Computed values

r2SCAN + transition-state theory predicts that substitutional hydrogen on an oxygen site, H_O, in amorphous indium gallium zinc oxide (In:Ga:Zn = 4:2:3) (per-site values, averaged) (remark: a learned potential made the glass; not checked against measurements; in r2SCAN it would probably ionise first at some sites) has a log10 of the lowest-barrier hop's rate per second (charge +1, H moves among the metals, at 100 °C) of -10.4, a log10 of the lowest-barrier hop's rate per second (charge +1, H moves among the metals, at 250 °C) of -3.6 and a log10 of the lowest-barrier hop's rate per second (charge +1, H moves among the metals, at 400 °C) of 0.1. DD-PBE0 + transition-state theory with r2SCAN prefactors predicts that an O vacancy binding two H atoms in amorphous In-Ga-Zn-O (In:Ga:Zn = 3:2:1) (per-site values, averaged) (remark: a learned potential made the glass; not checked against measurements; in r2SCAN it would probably ionise first at some sites; a larger cell would probably lower r2SCAN's barrier at some sites) has a log10 of the lowest-barrier hop's rate per second (charge 0, from two H on metals to H2, at 100 °C) of -5.1, a log10 of the lowest-barrier hop's rate per second (charge 0, from two H on metals to H2, at 250 °C) of 0.1 and a log10 of the lowest-barrier hop's rate per second (charge 0, from two H on metals to H2, at 400 °C) of 2.9. HSE06 + transition-state theory with r2SCAN prefactors predicts that interstitial hydrogen in low-density amorphous InGaZnO4 (4.75 g/cm³) (per-site values, averaged) (remark: a learned potential made the glass; not checked against measurements) has a log10 of the lowest-barrier hop's rate per second (charge +1, the proton moves to another O, at 100 °C) of 3.8, a log10 of the lowest-barrier hop's rate per second (charge +1, the proton moves to another O, at 250 °C) of 6.2 and a log10 of the lowest-barrier hop's rate per second (charge +1, the proton moves to another O, at 400 °C) of 7.7. HISS + transition-state theory with r2SCAN prefactors gives interstitial H in amorphous In-Ga-Zn oxide (In:Ga:Zn = 1:1:4) (mean over sites) (remark: a learned potential made the glass; not checked against measurements) a log10 of the lowest-barrier hop's rate per second (charge +1, the proton moves to another O, at 100 °C) of 5.1, a log10 of the lowest-barrier hop's rate per second (charge +1, the proton moves to another O, at 250 °C) of 7.4 and a log10 of the lowest-barrier hop's rate per second (charge +1, the proton moves to another O, at 400 °C) of 8.7. HISS + transition-state theory with r2SCAN prefactors predicts that interstitial H in amorphous In-Zn oxide (In:Zn = 1:1) (mean over sites) (remark: a learned potential made the glass; not checked against measurements; in r2SCAN it would probably ionise first at some sites; a larger cell would probably lower r2SCAN's barrier at some sites) has a log10 of the lowest-barrier hop's rate per second (charge -1, H moves among the metals, at 100 °C) of 1.5, a log10 of the lowest-barrier hop's rate per second (charge -1, H moves among the metals, at 250 °C) of 4.8 and a log10 of the lowest-barrier hop's rate per second (charge -1, H moves among the metals, at 400 °C) of 6.5. HISS + transition-state theory with r2SCAN prefactors gives amorphous indium gallium zinc oxide (In:Ga:Zn = 1:1:2 in atomic ratio) with interstitial hydrogen (per-site values, averaged) (remark: a learned potential made the glass; not checked against measurements) a log10 of the lowest-barrier hop's rate per second (charge +1, the proton moves to another O, at 100 °C) of 3.4, a log10 of the lowest-barrier hop's rate per second (charge +1, the proton moves to another O, at 250 °C) of 6.2 and a log10 of the lowest-barrier hop's rate per second (charge +1, the proton moves to another O, at 400 °C) of 7.6. HISS + transition-state theory with r2SCAN prefactors predicts that an O vacancy holding two H in amorphous In-Ga-Zn oxide (In:Ga:Zn = 1:3:2) (mean over sites) (remark: a learned potential made the glass; not checked against measurements) has a log10 of the lowest-barrier hop's rate per second (charge 0, H moves among the metals, at 100 °C) of 2.8, a log10 of the lowest-barrier hop's rate per second (charge 0, H moves among the metals, at 250 °C) of 5.5 and a log10 of the lowest-barrier hop's rate per second (charge 0, H moves among the metals, at 400 °C) of 7.3. r2SCAN + transition-state theory predicts that an O vacancy occupied by two H in amorphous Ga-Zn oxide with Ga:Zn = 2:1 (per-site values, averaged) (remark: a learned potential made the glass; not checked against measurements) has a log10 of the lowest-barrier hop's rate per second (charge 0, from two H on metals to H2, at 100 °C) of -4.1, a log10 of the lowest-barrier hop's rate per second (charge 0, from two H on metals to H2, at 250 °C) of 0.8 and a log10 of the lowest-barrier hop's rate per second (charge 0, from two H on metals to H2, at 400 °C) of 3.6. HISS + transition-state theory with r2SCAN prefactors predicts that interstitial H in amorphous Ga-Zn oxide (Ga:Zn = 1:2) (mean over sites) (remark: a learned potential made the glass; not checked against measurements; in r2SCAN it would probably ionise first at some sites) has a log10 of the lowest-barrier hop's rate per second (charge -1, H moves among the metals, at 100 °C) of 1.8, a log10 of the lowest-barrier hop's rate per second (charge -1, H moves among the metals, at 250 °C) of 5.1 and a log10 of the lowest-barrier hop's rate per second (charge -1, H moves among the metals, at 400 °C) of 6.9. DD-PBE0 + transition-state theory with r2SCAN prefactors gives oxygen vacancy in amorphous indium–gallium oxide (In:Ga atomic ratio 3:1) (per-site values, averaged) (remark: a learned potential made the glass; not checked against measurements) a log10 of the lowest-barrier hop's rate per second (charge +2, the vacancy moves, at 100 °C) of 6.2, a log10 of the lowest-barrier hop's rate per second (charge +2, the vacancy moves, at 250 °C) of 8.1 and a log10 of the lowest-barrier hop's rate per second (charge +2, the vacancy moves, at 400 °C) of 9.2. HSE06 (relaxed in HSE06) + transition-state theory with r2SCAN prefactors predicts that substitutional hydrogen on an oxygen site, H_O, in amorphous indium gallium zinc oxide (In:Ga:Zn = 2:1:3) (per-site values, averaged) (remark: a learned potential made the glass; not checked against measurements; in r2SCAN it would probably ionise first at some sites) has a log10 of the lowest-barrier hop's rate per second (charge +1, from H on metal to a hydroxyl, at 100 °C) of -3.4, a log10 of the lowest-barrier hop's rate per second (charge +1, from H on metal to a hydroxyl, at 250 °C) of 1.3 and a log10 of the lowest-barrier hop's rate per second (charge +1, from H on metal to a hydroxyl, at 400 °C) of 3.9. HISS + transition-state theory with r2SCAN prefactors predicts that an O vacancy occupied by two H in amorphous Ga-Zn oxide with Ga:Zn = 1:1 (per-site values, averaged) (remark: a learned potential made the glass; not checked against measurements) has a log10 of the lowest-barrier hop's rate per second (charge 0, from two H on metals to H2, at 100 °C) of -7.3, a log10 of the lowest-barrier hop's rate per second (charge 0, from two H on metals to H2, at 250 °C) of -1.3 and a log10 of the lowest-barrier hop's rate per second (charge 0, from two H on metals to H2, at 400 °C) of 2.0. HISS + transition-state theory with r2SCAN prefactors predicts that an O vacancy holding two H in amorphous In-Ga-Zn oxide (In:Ga:Zn = 3:1:2) (mean over sites) (remark: a learned potential made the glass; not checked against measurements; in r2SCAN it would probably ionise first at some sites; a larger cell would probably lower r2SCAN's barrier at most sites) has a log10 of the lowest-barrier hop's rate per second (charge 0, from two H on metals to H2, at 100 °C) of -3.5, a log10 of the lowest-barrier hop's rate per second (charge 0, from two H on metals to H2, at 250 °C) of 1.2 and a log10 of the lowest-barrier hop's rate per second (charge 0, from two H on metals to H2, at 400 °C) of 3.8. DD-PBE0 + transition-state theory with r2SCAN prefactors predicts that interstitial H in amorphous In-Ga-Zn oxide (In:Ga:Zn = 1:2:1) (mean over sites) (remark: a learned potential made the glass; not checked against measurements) has a log10 of the lowest-barrier hop's rate per second (charge +1, the proton moves to another O, at 100 °C) of 3.2, a log10 of the lowest-barrier hop's rate per second (charge +1, the proton moves to another O, at 250 °C) of 6.0 and a log10 of the lowest-barrier hop's rate per second (charge +1, the proton moves to another O, at 400 °C) of 7.4. HSE06 + transition-state theory with r2SCAN prefactors gives an O vacancy holding two H in amorphous In-Ga-Zn oxide (In:Ga:Zn = 2:1:1) (mean over sites) (remark: a learned potential made the glass; not checked against measurements; a larger cell would probably lower r2SCAN's barrier at some sites) a log10 of the lowest-barrier hop's rate per second (charge 0, from two H on metals to H2, at 100 °C) of -4.3, a log10 of the lowest-barrier hop's rate per second (charge 0, from two H on metals to H2, at 250 °C) of 0.8 and a log10 of the lowest-barrier hop's rate per second (charge 0, from two H on metals to H2, at 400 °C) of 3.7. HSE06 (relaxed in HSE06) + transition-state theory with r2SCAN prefactors predicts that an O vacancy in amorphous In-Ga-Zn oxide (In:Ga:Zn = 1:3:6) (mean over sites) (remark: a learned potential made the glass; not checked against measurements) has a log10 of the lowest-barrier hop's rate per second (charge +2, the vacancy moves, at 100 °C) of 3.4, a log10 of the lowest-barrier hop's rate per second (charge +2, the vacancy moves, at 250 °C) of 6.1 and a log10 of the lowest-barrier hop's rate per second (charge +2, the vacancy moves, at 400 °C) of 7.7.